Simulation summary

| formula | symmetry | functional | ρ(300 K) for 8 nm × 8 nm wire from r2SCAN [μΩ·cm] |
|---|---|---|---|
| Zr2Sc6N7 | Fm-3m, No. 225 | r2SCAN | 36.7 |
| AlDyB4 | Cmmm, No. 65 | r2SCAN | 17.5 |
| Mg2HfB6 | P6/mmm | r2SCAN | 14.9 |
| Rh3Mg2Dy | P-3m1, No. 164 | r2SCAN | 22.5 |
| Au4Sc | I4/m, No. 87 | r2SCAN | 27.5 |
| Hg2Pt | P4/mmm, No. 123 | r2SCAN | 22.3 |
| W2PbO6 | Fm-3m, No. 225 | r2SCAN | 18.1 |
| Sc3GeSe2 | Immm, No. 71 | r2SCAN | 29.8 |
| BeHf3B5 | P-62m, No. 189 | r2SCAN | 23.1 |
| LiN2 | R-3m, No. 166 | r2SCAN | 27.4 |
| Au5Ag5Rb2 | Pmmm, No. 47 | r2SCAN | 15.0 |
| Ti4GeB4N | P63/mmc, No. 194 | r2SCAN | 80.5 |